Relaxed structures from a DFT study of Be on In's site at the In core of the perfect 60° dislocation in InP (F-43m)

They can include metastable forms and reference structures, such as a clean host or a free molecule. Learned potentials proposed many of the starting structures, and made any amorphous part.

The defect in the dipole's cell (BeIn287P288, charge -1), relaxed in r2SCAN:
576
Lattice="19.6787 -20.5315 -0.9592 23.5939 20.5315 0.4259 0 0 16.707" pbc="T T T"
P 25.77 -0.466 -0.309
In 28.103 0.472 -0.322
P 23.935 -3.844 -0.054
In 19.054 -2.974 -0.061
P 16.712 -3.882 0.044
In 26.349 -2.984 -0.042
P 21.712 -7.256 0.128
P 29.091 -7.18 0.144
In 24.118 -6.404 0.096
P 31.568 -3.548 0.093
P 21.513 -17.534 0.213
In 23.971 -16.659 0.206
P 24.137 -14.09 0.227
In 26.583 -13.254 0.233
P 26.644 -10.667 0.197
In 21.775 -9.816 0.204
In 29.078 -9.791 0.222
In 16.906 -6.422 0.211
In 31.515 -6.193 0.197
P 11.419 -0.635 0.24
In 16.782 -16.683 0.272
P 16.941 -14.13 0.338
In 19.336 -13.244 0.265
P 19.376 -10.687 0.264
In 14.62 -9.857 0.399
P 14.552 -7.326 0.411
In 31.504 0.71 0.442
P 12.243 -10.726 0.536
In 12.062 -3.088 0.455
In 34.166 -2.774 0.459
In 9.827 -6.623 0.645
P 42.137 -0.468 0.589
In 37.346 0.452 0.646
P 7.413 -7.343 0.77
P 9.803 -4.134 0.803
P 34.763 -0.23 0.84
P 37.976 2.956 0.773
In 5.357 -2.939 0.933
In 33.466 3.991 0.941
In 35.851 7.287 0.886
P 33.453 6.51 1.014
P 6.038 -0.451 1.142
In 1.314 0.465 1.108
P 31.109 3.162 1.143
In 31.021 10.67 1.113
In 8.571 0.383 1.166
P 9.213 2.898 1.197
In 28.666 7.349 1.213
P 28.619 9.875 1.226
In 11.796 3.611 1.284
P 11.774 6.259 1.261
P 26.311 6.425 1.322
In 14.188 7.218 1.327
P 14.207 9.835 1.262
P 21.486 9.815 1.348
In 16.643 10.685 1.328
In 23.886 10.691 1.316
P 23.951 13.249 1.348
P 16.724 13.269 1.327
In 26.346 14.148 1.303
In 26.459 3.878 1.373
P 19.115 6.394 1.391
In 21.522 7.252 1.381
In 19.172 14.1 1.368
P 19.398 16.661 1.428
P 26.543 16.698 1.395
In 21.855 17.545 1.437
P 14.924 -0.555 1.476
P 16.858 2.958 1.453
P 24.113 2.961 1.492
In 19.267 3.827 1.486
In 17.266 0.405 1.642
P 22.172 -0.459 1.741
In 24.542 0.427 1.747
P 29.527 -0.325 1.766
P 20.283 -3.85 2.048
In 22.667 -2.987 2.01
P 27.686 -3.784 2.078
In 15.501 -3.007 2.114
In 30.115 -2.826 2.104
P 25.378 -7.236 2.196
In 20.486 -6.402 2.21
In 27.801 -6.36 2.214
P 17.923 -17.572 2.346
In 20.344 -16.662 2.304
P 20.519 -14.102 2.346
In 22.937 -13.231 2.315
P 22.992 -10.665 2.293
P 30.278 -10.717 2.322
In 25.414 -9.81 2.277
P 18.107 -7.282 2.299
P 32.728 -7.147 2.305
In 15.783 -13.259 2.438
In 18.18 -9.832 2.356
In 35.198 -6.363 2.445
P 15.799 -10.715 2.476
In 13.36 -6.488 2.512
P 13.222 -3.966 2.522
P 35.392 -3.787 2.489
In 11.046 -9.925 2.641
In 37.906 -2.984 2.559
P 11.015 -7.415 2.714
P 38.535 -0.475 2.681
In 40.989 0.432 2.668
Be 34.54 0.802 2.772
In 6.288 -6.451 2.877
In 8.775 -3.18 2.92
In 36.868 3.884 2.867
P 6.374 -3.914 3.003
P 34.522 2.921 2.968
P 36.988 6.414 2.963
In 32.257 7.336 3.107
P 2.446 -0.429 3.19
In 4.915 0.46 3.226
In 29.936 3.978 3.23
P 32.221 9.855 3.181
P 9.524 -0.737 3.286
P 5.477 2.992 3.252
In 7.989 3.798 3.281
P 8.105 6.384 3.285
P 29.872 6.509 3.27
In 10.569 7.194 3.336
In 27.447 10.723 3.325
In 13.004 10.762 3.334
In 13.559 0.258 3.44
P 13.138 2.842 3.396
P 15.451 6.375 3.432
In 25.116 7.277 3.413
P 17.859 9.819 3.423
P 25.068 9.829 3.4
In 20.282 10.669 3.437
P 27.481 13.261 3.38
In 22.78 14.112 3.445
P 27.636 3.017 3.48
In 15.555 3.786 3.509
P 22.734 6.397 3.475
In 17.874 7.241 3.469
P 20.363 13.234 3.453
P 23.008 16.669 3.517
In 25.429 17.588 3.495
P 20.519 2.97 3.594
In 22.903 3.841 3.565
P 18.547 -0.455 3.774
P 25.828 -0.445 3.846
In 20.923 0.426 3.792
In 28.175 0.525 3.754
P 23.942 -3.836 4.123
In 19.053 -2.974 4.116
In 26.355 -2.97 4.128
P 16.712 -3.883 4.221
P 21.715 -7.252 4.304
P 29.095 -7.178 4.317
In 24.121 -6.397 4.271
P 31.575 -3.546 4.252
P 21.51 -17.534 4.385
In 16.783 -16.684 4.438
In 23.97 -16.658 4.381
P 24.137 -14.09 4.402
In 26.584 -13.253 4.408
In 19.338 -13.242 4.439
P 19.378 -10.685 4.44
P 26.645 -10.666 4.372
In 21.777 -9.813 4.379
In 29.08 -9.79 4.396
In 16.906 -6.422 4.387
In 31.52 -6.192 4.366
P 11.42 -0.637 4.417
P 16.943 -14.13 4.514
In 34.197 -2.78 4.523
In 14.618 -9.859 4.575
P 14.551 -7.328 4.587
In 12.062 -3.091 4.631
P 34.85 -0.251 4.596
P 12.24 -10.728 4.713
P 42.13 -0.464 4.745
In 9.826 -6.625 4.82
In 37.387 0.44 4.756
P 7.413 -7.348 4.946
P 37.979 2.953 4.933
P 9.803 -4.136 4.98
In 5.357 -2.938 5.11
In 33.476 3.97 5.07
In 35.845 7.285 5.066
P 33.45 6.494 5.159
P 6.042 -0.451 5.318
In 8.574 0.383 5.343
In 1.31 0.465 5.277
P 31.099 3.172 5.318
In 31.021 10.664 5.284
P 9.214 2.899 5.374
P 11.774 6.26 5.437
In 28.673 7.331 5.363
P 14.207 9.836 5.438
P 28.622 9.861 5.395
In 11.796 3.612 5.461
P 26.314 6.422 5.499
In 14.189 7.219 5.503
P 21.484 9.814 5.526
In 16.642 10.688 5.505
In 23.884 10.691 5.493
P 23.95 13.249 5.526
P 16.722 13.274 5.497
In 19.171 14.1 5.541
In 26.344 14.151 5.479
P 16.857 2.958 5.63
In 26.456 3.876 5.567
P 19.113 6.394 5.568
In 21.519 7.252 5.559
P 19.399 16.661 5.604
P 26.543 16.7 5.572
In 21.856 17.546 5.612
P 14.923 -0.555 5.653
P 24.112 2.961 5.668
In 19.265 3.827 5.662
In 17.264 0.405 5.817
P 22.185 -0.454 5.91
P 29.321 -0.421 5.928
In 24.561 0.429 5.893
P 20.286 -3.845 6.224
In 22.67 -2.983 6.185
P 27.685 -3.798 6.252
In 15.501 -3.007 6.29
In 30.132 -2.887 6.291
In 31.425 0.844 6.261
P 25.375 -7.24 6.372
In 20.49 -6.396 6.386
In 27.799 -6.372 6.388
P 17.923 -17.569 6.516
In 20.344 -16.661 6.477
P 20.52 -14.102 6.521
In 22.937 -13.232 6.49
P 22.991 -10.665 6.468
P 30.279 -10.715 6.498
In 18.189 -9.822 6.533
In 25.413 -9.814 6.452
P 18.111 -7.274 6.475
P 32.728 -7.144 6.479
In 15.802 -13.237 6.614
In 35.193 -6.34 6.606
P 35.371 -3.751 6.628
P 15.808 -10.698 6.653
In 13.361 -6.488 6.689
P 13.223 -3.966 6.698
In 37.896 -2.981 6.731
In 11.047 -9.922 6.818
P 38.536 -0.473 6.823
In 40.996 0.435 6.829
P 11.015 -7.413 6.89
In 34.087 0.68 6.911
In 36.951 3.917 7.045
In 6.287 -6.45 7.051
In 8.774 -3.18 7.097
P 37.013 6.445 7.141
P 6.373 -3.914 7.179
P 34.565 3.157 7.185
In 32.272 7.327 7.267
P 32.225 9.848 7.349
P 2.448 -0.429 7.359
In 4.917 0.461 7.4
P 5.478 2.993 7.426
In 29.936 4.035 7.415
P 29.871 6.546 7.45
P 9.522 -0.736 7.464
In 7.989 3.798 7.457
P 8.105 6.385 7.461
In 10.57 7.195 7.512
In 27.447 10.721 7.491
In 13.005 10.763 7.51
In 13.558 0.258 7.617
P 13.138 2.843 7.573
P 15.451 6.375 7.609
In 17.874 7.241 7.647
In 25.117 7.279 7.589
P 17.859 9.819 7.598
P 25.067 9.831 7.576
In 20.281 10.67 7.614
P 20.361 13.236 7.629
P 27.48 13.261 7.554
In 22.779 14.114 7.621
P 27.654 3.008 7.661
In 15.555 3.786 7.686
In 22.9 3.841 7.742
P 22.735 6.397 7.651
P 23.007 16.671 7.693
In 25.428 17.589 7.672
P 20.517 2.971 7.77
P 18.549 -0.454 7.946
P 25.77 -0.467 8.034
In 20.924 0.427 7.96
In 28.095 0.497 7.987
P 23.938 -3.843 8.299
In 19.054 -2.972 8.292
In 26.353 -2.985 8.306
In 24.12 -6.403 8.449
P 16.713 -3.88 8.397
P 26.643 -10.667 8.548
P 21.714 -7.253 8.481
P 29.091 -7.184 8.496
In 31.518 -6.213 8.549
P 31.577 -3.563 8.45
P 21.514 -17.531 8.558
In 16.807 -16.681 8.622
In 23.972 -16.658 8.556
P 24.138 -14.09 8.578
In 26.584 -13.254 8.585
In 19.345 -13.24 8.617
P 19.38 -10.684 8.616
In 21.779 -9.814 8.556
In 29.079 -9.796 8.574
In 16.907 -6.419 8.563
P 11.419 -0.636 8.595
P 16.951 -14.126 8.691
In 34.205 -2.888 8.744
In 14.621 -9.853 8.753
P 14.552 -7.322 8.764
In 12.062 -3.089 8.808
P 12.244 -10.721 8.891
P 42.142 -0.463 8.905
In 37.501 0.435 8.95
In 9.827 -6.624 8.997
P 35.038 -0.42 8.972
P 7.414 -7.346 9.118
P 38.005 2.958 9.123
P 9.804 -4.134 9.156
In 35.853 7.291 9.245
In 5.355 -2.939 9.288
In 33.437 4.038 9.299
In 1.319 0.467 9.446
P 33.441 6.549 9.36
P 6.032 -0.45 9.498
In 8.567 0.383 9.521
P 31.09 3.152 9.498
In 28.66 7.352 9.544
In 31.023 10.665 9.453
P 9.211 2.898 9.551
In 11.795 3.611 9.638
P 11.773 6.26 9.614
P 14.206 9.837 9.614
P 28.619 9.877 9.569
In 26.46 3.87 9.746
P 19.114 6.398 9.747
P 26.312 6.418 9.673
In 14.188 7.22 9.68
In 21.522 7.254 9.737
P 21.484 9.818 9.705
In 16.64 10.694 9.675
In 23.885 10.693 9.672
P 16.715 13.281 9.662
P 23.947 13.252 9.705
In 19.166 14.102 9.716
In 26.344 14.15 9.655
P 14.926 -0.552 9.829
P 16.86 2.96 9.807
P 24.11 2.962 9.843
In 19.268 3.83 9.841
P 19.394 16.664 9.774
P 26.54 16.701 9.751
In 21.853 17.55 9.786
In 17.269 0.408 9.993
P 22.16 -0.461 10.087
P 29.34 -0.41 10.119
In 24.526 0.428 10.081
P 20.284 -3.848 10.4
P 27.682 -3.799 10.433
In 22.668 -2.987 10.362
In 31.478 0.812 10.449
P 25.375 -7.241 10.55
In 15.502 -3.004 10.467
In 30.126 -2.881 10.482
P 22.993 -10.664 10.646
In 25.415 -9.814 10.63
In 20.489 -6.399 10.563
In 27.799 -6.373 10.568
P 17.946 -17.565 10.698
In 20.361 -16.657 10.656
P 20.526 -14.099 10.7
In 22.942 -13.23 10.668
P 30.276 -10.72 10.676
In 18.189 -9.822 10.709
P 18.11 -7.275 10.652
P 32.725 -7.154 10.664
In 15.805 -13.238 10.79
P 15.808 -10.699 10.829
In 35.199 -6.383 10.801
P 35.391 -3.81 10.843
In 13.363 -6.483 10.866
P 13.223 -3.961 10.875
In 37.907 -2.993 10.914
In 11.05 -9.916 10.996
P 38.625 -0.499 11.01
In 41.054 0.435 11.011
P 11.017 -7.407 11.068
In 34.14 0.652 11.148
In 6.29 -6.455 11.228
In 36.944 3.915 11.227
In 8.775 -3.18 11.273
P 37.014 6.443 11.318
P 6.375 -3.917 11.355
P 34.556 3.151 11.368
P 2.428 -0.423 11.546
In 32.253 7.368 11.461
P 32.22 9.881 11.533
P 9.523 -0.736 11.639
In 4.903 0.461 11.581
P 5.473 2.992 11.605
In 7.985 3.796 11.634
In 29.928 4.05 11.594
P 8.103 6.383 11.639
P 29.861 6.561 11.619
P 13.139 2.844 11.749
In 10.568 7.191 11.69
In 27.448 10.725 11.672
In 13.002 10.755 11.689
P 27.482 13.263 11.73
In 13.56 0.26 11.793
P 27.653 2.997 11.834
P 15.451 6.378 11.786
P 22.738 6.396 11.828
In 17.872 7.251 11.824
In 25.122 7.274 11.768
P 17.853 9.832 11.777
P 25.07 9.827 11.752
In 20.278 10.677 11.792
P 20.354 13.245 11.808
In 22.773 14.12 11.8
In 25.422 17.592 11.85
P 20.523 2.972 11.949
In 15.556 3.788 11.863
In 22.908 3.84 11.924
P 22.997 16.679 11.874
P 18.547 -0.454 12.127
In 20.922 0.427 12.145
P 25.746 -0.472 12.204
In 28.074 0.476 12.176
P 23.934 -3.846 12.476
In 19.054 -2.972 12.469
In 26.347 -2.985 12.489
In 24.118 -6.405 12.627
P 16.713 -3.88 12.574
P 31.578 -3.554 12.632
P 21.511 -17.533 12.745
In 23.97 -16.659 12.737
P 26.643 -10.668 12.727
In 21.779 -9.815 12.734
P 21.712 -7.255 12.658
P 29.09 -7.184 12.675
In 16.908 -6.419 12.741
In 31.516 -6.205 12.73
In 16.815 -16.678 12.798
P 24.137 -14.091 12.757
In 26.583 -13.255 12.763
In 19.346 -13.239 12.794
P 19.38 -10.684 12.794
In 29.078 -9.795 12.752
P 11.42 -0.633 12.771
P 16.954 -14.125 12.867
In 14.623 -9.851 12.93
P 14.553 -7.321 12.941
In 34.211 -2.894 12.933
In 12.063 -3.087 12.986
P 12.246 -10.718 13.067
P 42.116 -0.455 13.13
In 37.575 0.424 13.114
In 9.828 -6.622 13.175
P 35.155 -0.466 13.165
P 7.414 -7.344 13.301
P 9.804 -4.133 13.334
P 38.02 2.954 13.292
In 35.854 7.295 13.421
In 5.356 -2.94 13.462
In 33.398 4.065 13.456
P 33.438 6.572 13.534
In 1.301 0.466 13.645
In 31.022 10.668 13.647
P 6.034 -0.451 13.671
In 8.568 0.383 13.696
P 9.211 2.898 13.727
P 31.046 3.218 13.686
In 28.663 7.351 13.727
P 28.619 9.877 13.749
In 11.795 3.611 13.815
P 11.774 6.26 13.792
P 14.206 9.836 13.794
In 23.886 10.693 13.844
In 26.345 14.15 13.832
In 31.568 0.707 13.939
In 26.481 3.863 13.928
P 19.115 6.397 13.92
P 26.316 6.413 13.852
In 14.188 7.219 13.858
In 21.522 7.253 13.912
P 21.485 9.817 13.877
In 16.64 10.696 13.865
P 16.711 13.285 13.871
P 23.949 13.252 13.877
In 19.163 14.107 13.903
P 26.541 16.7 13.924
P 14.925 -0.554 14.006
P 16.859 2.959 13.983
P 24.124 2.964 14.025
In 19.267 3.829 14.015
P 19.386 16.671 13.973
In 21.846 17.555 13.972
In 17.267 0.407 14.172
P 22.17 -0.458 14.271
P 29.316 -0.388 14.298
In 24.54 0.431 14.27
In 22.666 -2.986 14.54
P 20.283 -3.848 14.578
P 27.681 -3.798 14.61
In 15.502 -3.005 14.644
P 25.374 -7.243 14.727
In 20.488 -6.399 14.741
In 27.796 -6.37 14.746
In 30.115 -2.845 14.651
In 20.347 -16.661 14.84
In 22.938 -13.233 14.847
P 22.99 -10.667 14.824
In 25.412 -9.815 14.808
P 18.11 -7.278 14.829
P 32.726 -7.146 14.843
P 17.926 -17.569 14.886
P 20.52 -14.102 14.879
P 30.278 -10.716 14.854
In 18.186 -9.826 14.886
In 15.797 -13.244 14.965
P 15.806 -10.704 15.005
In 13.363 -6.484 15.043
In 35.189 -6.343 15.003
P 13.223 -3.963 15.052
P 35.356 -3.754 15.08
In 37.882 -2.975 15.104
In 11.05 -9.917 15.172
P 11.017 -7.408 15.245
In 40.986 0.436 15.236
In 34.076 0.658 15.219
P 38.524 -0.468 15.277
In 6.288 -6.451 15.407
In 36.933 3.896 15.39
P 6.373 -3.914 15.532
In 8.774 -3.18 15.45
P 34.537 3.143 15.498
P 37.008 6.428 15.489
P 2.442 -0.429 15.723
In 32.263 7.346 15.659
P 32.226 9.865 15.719
P 9.523 -0.736 15.815
In 4.913 0.46 15.756
P 5.477 2.991 15.783
In 7.988 3.797 15.811
In 29.95 4.068 15.808
P 8.104 6.384 15.816
P 29.86 6.576 15.81
P 13.138 2.843 15.926
In 10.569 7.194 15.867
In 25.12 7.278 15.941
P 25.068 9.83 15.927
In 27.448 10.72 15.853
In 13.004 10.761 15.867
P 27.481 13.26 15.908
In 13.559 0.258 15.97
P 27.672 2.999 16.025
In 15.555 3.786 16.039
P 15.451 6.375 15.962
P 22.737 6.396 16.004
In 17.874 7.241 15.999
P 17.86 9.819 15.953
In 20.282 10.671 15.967
P 20.361 13.237 15.983
In 22.779 14.115 15.974
P 23.006 16.672 16.047
In 25.428 17.588 16.026
P 20.519 2.971 16.124
In 22.904 3.839 16.097
P 18.547 -0.455 16.304
In 20.922 0.427 16.323
